## MgSn5 [C2/m]
DFT-r2SCAN results
ε′(633 nm): -41
ε<sub>2</sub> at 633 nm: 24